When the reaction SnCl4 → SnCl3* + Cl* on a-SiO<sub>2</sub> in the dried state (surface concentration of free OH: 1.4/nm²) with Si sites that are strained and exposed (1.45 nm² surface unit cell) is calculated with r²SCAN+rVV10 (remark: an unconfirmed saddle; one patch of a glass that a learned potential made; the slab has a lower form), the q<sub>Bader</sub> of the reacting Si atom at the transition state is 3.28 e, the q<sub>Bader</sub> of the reacting O atom at the transition state is -1.62 e, the q<sub>Bader</sub> of the reacting Sn atom at the transition state is 2.14 e and the q<sub>Bader</sub> of the reacting Cl atom at the transition state is -0.56 e.